## CoNiSi4 (space group P4/mmm), 1 + 1 superlattice
rSCAN results
average DOS within approximately ±0.4 eV of the Fermi level: 0.172 states/eV per atom

## Cu2MnS2Se2Sn (space group #113), superlattice with a 2 + 2 repeat
PBEsol results
average DOS within approximately ±0.4 eV of the Fermi level: 0.222 states/eV per atom
spin polarisation in the vicinity of the Fermi level: 12.33 %
largest local magnetic moment (spin contribution): 4.044 μB

## CdGeN2 (cadmium germanium nitride) (space group #156)
MS2 results
average DOS within approximately ±0.4 eV of the Fermi level: 0.101 states/eV per atom

## AuLiMg2 (space group #166), superlattice with a 4 + 4 repeat
PBEsol results
average DOS within approximately ±0.4 eV of the Fermi level: 0.323 states/eV per atom

## HfLi2Ta (space group #25)
RPBE results
average DOS within approximately ±0.4 eV of the Fermi level: 0.654 states/eV per atom

## AsIn4N2Sb (space group #25), superlattice with a 1 + 1 repeat
optB88-vdW results
average DOS within approximately ±0.4 eV of the Fermi level: 0.292 states/eV per atom

## ordered PbGe0.5Sn0.5 (space group #115)
PBEsol results
average DOS within approximately ±0.4 eV of the Fermi level: 0.222 states/eV per atom

## VMoN2 (space group P-3m1)
r2SCAN results
average DOS within approximately ±0.4 eV of the Fermi level: 0.462 states/eV per atom

## Al2As2GaN2Sb (space group #156), superlattice with a 2 + 2 repeat
SCAN results
average DOS within approximately ±0.4 eV of the Fermi level: 0.099 states/eV per atom

## ZrN (zirconium(III) nitride) (space group #194)
WC results
average DOS within approximately ±0.4 eV of the Fermi level: 0.263 states/eV per atom

## NiTc (space group #129), superlattice with a 2 + 2 repeat
PBEsol results
average DOS within approximately ±0.4 eV of the Fermi level: 1.281 states/eV per atom

## MnP-type platinum monogermanide (space group #62)
PBE results
average DOS within approximately ±0.4 eV of the Fermi level: 0.286 states/eV per atom